Simulation summary

formula, space group, theory, remark, net magnetization [μB per atom]
K₃Cr₂P₃S₁₂, "P2₁/c, No. 14", B3LYP, it relaxed far from the starting structure; in its own antiferromagnetic order, 0.00